Within DFT (r2SCAN), Ta substituting for Nb in Hf3NbN4 (R-3m) (1 in 4) is found to have a substitution energy of 0.2 eV.
Bi_Pt in fluorite-type platinum dialuminide (Fm-3m) (sublattice concentration 1/16) was studied in DFT (LDA) (remark: doubtful: it includes the strain energy of another functional's geometry), where its substitution energy equals 3.1 eV.
Within MACE-MPA-0 (machine-learned potential), Li substituting for Al in Pt3Al (I4/mcm) (1 in 8) is found to have a substitution energy of 1.4 eV.
O_P (4-fold site) in lanthanum copper phosphide LaCu4P3 (P4/mmm) (sublattice concentration 1/12) was studied in DFT (r2SCAN) (remark: doubtful), where its substitution energy equals -0.5 eV.
Within WC, In_Pd in cubic palladium diselenide (sublattice concentration 1/8) (remark: doubtful) is found to have a substitution energy of 0.3 eV.
Within r2SCAN+rVV10, Nb_Sc in rocksalt scandium monosulfide (sublattice concentration 1/16) (remark: doubtful) is found to have a substitution energy of 2.9 eV.
Zn substituting for Ga (4-fold site) in Sr2Pt4Ga3Bi (C222) (1 in 9) was studied in DFT (r2SCAN), where its substitution energy equals 0.1 eV.
Within MS-B86bl, Cl_Se (6-fold site) in Sb2Se2Te (R3m) (sublattice concentration 1/14) (remark: doubtful: it includes the strain energy of another functional's geometry) is found to have a substitution energy of 0.1 eV.
Within PET-OMat-S (machine-learned potential), Mo_Cu in anti-ReO3 copper nitride (sublattice concentration 1/24) is found to have a substitution energy of 2.0 eV.
Pt_Ag (site 3 of 4) in intermetallic Pd3Ag7 (P-1) (sublattice concentration 1/21) was studied in hybrid DFT (HSE06) (remark: doubtful: it includes the strain energy of another functional's geometry), where its substitution energy equals 0.1 eV.
Within r2SCAN+rVV10, S_P (next to 3 Al and 1 In) in InAl3PAs3 (P3m1) (sublattice concentration 1/6) is found to have a substitution energy of 0.6 eV.
Within SG4, In_Au (site 6 of 7) in intermetallic Au13Cu2 (P-1) (sublattice concentration 1/26) (remark: doubtful: it includes the strain energy of another functional's geometry) is found to have a substitution energy of -0.6 eV.
Within SG4, Sn_Ga in intermetallic In3GaBi4 (P-43m) (sublattice concentration 1/4) (remark: doubtful: it includes the strain energy of another functional's geometry) is found to have a substitution energy of -0.2 eV.
Si substituting for As (site 2 of 2) in In7As4Sb3 (R3) (1 in 8) was studied in r2SCAN+D4+SOC (remark: doubtful: it includes the strain energy of another functional's geometry), where its substitution energy equals 1.6 eV.
In_Sn in cadmium hafnium tin oxide Cd2HfSnO6 (R3) (sublattice concentration 1/4) was studied in optPBE-vdW (remark: doubtful: it includes the strain energy of another functional's geometry), where its substitution energy equals 2.2 eV.
Within DFT-PBEsol, Ag substituting for Ir (site 2 of 3) in La2Ir5B4 (Fmmm) (1 in 15) is found to have a substitution energy of 2.6 eV.